Computed values

Compound, Space group, System, Method, ZPL (h⁺ capture at q = -1) [eV], Franck-Condon shift dFC for capture of a hole by a center of charge -1 [eV], Average vibrational quantum for hole capture by a center of charge -1 [meV], Lower-bound estimate of the Huang–Rhys parameter S for hole trapping in charge state -1, Classical hole capture barrier (q = -1) [eV], Emission peak energy for radiative hole capture in charge state -1 [eV]
monoclinic ordered In0.125Al0.875N, No. 8, "Pt at the Al position, alloy with ordered site occupancy, 2a crystallographic site with 4 adjacent nitrogen atoms, 1.91 Å away on average", HSE06 hybrid DFT, 2.44, 0.55, 74, 7.4, 1.63, 1.89